With HSE06 hybrid DFT, we obtain for Pt_Si in 3C-silicon carbide in F-43m (3C polytype, charge -1, spin 3/2, about Td symmetry, nucleus: C with 4 Si at 1.89 Å, 5.66 Å from the atom with the most spin, mean of 12 alike) a carbon-13 contact hyperfine coupling of 0.40 MHz, a dipolar part of the ¹³C hyperfine interaction, (A∥ − A_iso)/2 of 0.12 MHz and a net unpaired spin inside the atomic Voronoi polyhedron of 0.001 electrons.
With DD-PBE0 on HSE06 geometries, we obtain for Zn on C's site in C in Fd-3m (charge -1, spin 1/2, about C3v symmetry, nucleus: C with 3 C at 1.49 Å and 1 Zn at 1.85 Å, with the most spin) a carbon-13 contact hyperfine coupling of 79.7 MHz, a dipolar part of the ¹³C hyperfine interaction, (A∥ − A_iso)/2 of 50.9 MHz and a net unpaired spin inside the atomic Voronoi polyhedron of 0.414 electrons.